Calculated properties

3C-SiC (space group F-43m), Cr on Si's site, charge +2, no free-carrier scattering, 1e20 defects/cm³; HSE06 (partly with r2SCAN force constants) + T-matrix and Boltzmann transport (remark: the same calculation in r2SCAN missed its lab check on dopants that give free carriers; may not be converged in the phonon mesh; from a small supercell, whose images affect the defect strongly); lattice thermal conductivity at 300 K (with only the defect's mass change) 358 W/(m K)
ZnInGaO4 (space group R3m), Ti on Ga's site, ordered model, charge +1, no free-carrier scattering, 1e20 defects/cm³, averaged over directions; HSE06 (partly with r2SCAN force constants) + T-matrix and Boltzmann transport (remark: the same calculation in r2SCAN missed its lab check on dopants that give free carriers; the defect's scattering is probably a little low; the real, disordered material conducts heat much less well); lattice thermal conductivity at 300 K (free paths limited by boundaries to 20 nm) 5.70 W/(m K); lattice thermal conductivity at 300 K (free paths limited by boundaries to 100 nm) 10.3 W/(m K); lattice thermal conductivity at 300 K (free paths limited by boundaries to 1000 nm) 17.6 W/(m K)
aluminium nitride, iridium substitutional on aluminum, charge +2, no free-carrier scattering, 1e20 defects/cm³, averaged over directions; r2SCAN + T-matrix and Boltzmann transport (remark: this method missed its lab check on dopants that give free carriers; the defect's scattering is probably a little low); lattice thermal conductivity at 300 K (with only the defect's force-constant change) 197 W/(m K)
gallium monoarsenide, chlorine substitutional on arsenic, charge +2, no free-carrier scattering, 1e20 defects/cm³; r2SCAN + T-matrix and Boltzmann transport (remark: this method missed its lab check on dopants that give free carriers; rough, as a distortion around the defect is nearly unstable); lattice thermal conductivity at 300 K (with only the defect's mass change) 39.1 W/(m K)
C (space group Fd-3m), interstitial Fe, charge -2, no free-carrier scattering, 1e20 defects/cm³; HSE06 (partly with r2SCAN force constants) + T-matrix and Boltzmann transport (remark: the same calculation in r2SCAN missed its lab check on dopants that give free carriers; from a small supercell, whose images affect the defect strongly); lattice thermal conductivity at 300 K (free paths limited by boundaries to 20 nm) 53.7 W/(m K); lattice thermal conductivity at 300 K (free paths limited by boundaries to 100 nm) 116 W/(m K); lattice thermal conductivity at 300 K (free paths limited by boundaries to 1000 nm) 194 W/(m K)
gallium mononitride, interstitial aluminum, charge +3, no free-carrier scattering, 1e20 defects/cm³; PBEsol (partly with r2SCAN force constants) + T-matrix and Boltzmann transport (remark: the same calculation in r2SCAN missed its lab check on dopants that give free carriers; the defect's scattering is probably a little low); lattice thermal conductivity at 300 K (perpendicular to c) 73.7 W/(m K); lattice thermal conductivity at 300 K (along c) 71.0 W/(m K)